{"formula": "PrMnO4", "sg": "P21/c", "xc": "r2SCAN+rVV10, without spin-orbit coupling, averaged at 300 K, over all directions", "average effective mass of holes [m_0]": 1.93}
{"formula": "glaserite-type K3ScV2O8", "xc": "r2SCAN+rVV10, averaged at 300 K", "average effective mass of holes [m_0]": 2.79}
{"formula": "half-Heusler ScPtSb", "xc": "r2SCAN+rVV10, without spin-orbit coupling, averaged at 300 K, over all directions", "average effective mass of holes [m_0]": 0.35}
{"formula": "Zr3WN6", "sg": "Cmc21", "xc": "r2SCAN, averaged at 300 K, over all directions", "average effective mass of holes [m_0]": 2.08}
{"formula": "TlCr3S5", "sg": "C2/m", "xc": "r2SCAN+rVV10, without spin-orbit coupling, averaged at 300 K, over all directions", "average effective mass of holes [m_0]": 1.18}
{"formula": "ZrNbO4F", "sg": "P2221", "xc": "r2SCAN+rVV10, averaged at 300 K", "average effective mass of holes [m_0]": 2.04}
{"formula": "scheelite ThGeO4", "xc": "r2SCAN, averaged at 300 K, over all directions", "average effective mass of holes [m_0]": 3.20}
{"formula": "PrCrO3", "sg": "Pnma", "xc": "r2SCAN+rVV10, without spin-orbit coupling, averaged at 300 K, over all directions", "average effective mass of holes [m_0]": 4.64}
{"formula": "RbAlMo2O8", "sg": "P-3m1", "xc": "r2SCAN+rVV10, averaged at 300 K", "average effective mass of holes [m_0]": 3.03}
{"formula": "SrSbO2Cl", "sg": "Cmcm", "xc": "r2SCAN+rVV10, averaged at 300 K", "average effective mass of holes [m_0]": 2.54}
{"formula": "Cd3ZnSe4", "sg": "P-43m", "xc": "r2SCAN+rVV10, without spin-orbit coupling, averaged at 300 K, over all directions", "average effective mass of holes [m_0]": 0.80}
{"formula": "TbCl2F", "sg": "C2/c", "xc": "r2SCAN, averaged at 300 K, over all directions", "average effective mass of holes [m_0]": 2.07}